{"compound": "Y6GaTe5", "space_group": "C2/m, #12", "method": "DFT (PBEsol)", "density of states within about 0.4 eV of the Fermi level [states/eV per atom]": 0.421}
{"compound": "RhIr2Te6(1 0 0) slab", "space_group": "C2/m, #12", "system": "10.0 Å thin film", "method": "HISS", "computed band gap [eV]": 0.00}
{"compound": "CuAu-ordered CuInS2", "space_group": "P-4m2", "system": "Fe substituting for In, 1 in 8", "method": "r²SCAN+rVV10", "substitution energy [eV]": 0.63}
{"compound": "Hf6CN2", "space_group": "P-31m", "method": "DFT (PBEsol)", "density of states within about 0.4 eV of the Fermi level [states/eV per atom]": 0.704}
{"compound": "Ca4Pt3(10-11) slab", "space_group": "R-3m, #166", "system": "8.3 Å thin film", "method": "r²SCAN+SOC", "density of states within about 0.2 eV of the Fermi level [states/eV per atom]": 0.545}
{"compound": "Y4Rh3Pd", "space_group": "P4/mmm", "system": "neutral Rh-on-Pd antisite, 32-atom cell", "method": "r2SCAN meta-GGA", "density of states within about 0.4 eV of the Fermi level [states/eV per atom]": 0.482}
{"compound": "Hf5Al11", "space_group": "P4mm, #99", "system": "H_i^{×} center, Hf-rich case, periodic cell with 32 atoms", "method": "r2SCAN meta-GGA", "formation energy [eV]": 0.20}
{"compound": "Rb2LiCrI6", "space_group": "P-3m1", "system": "(10-10) surface, 13.6 Å film", "method": "PBEsol+DMFT", "computed band gap [eV]": 1.61}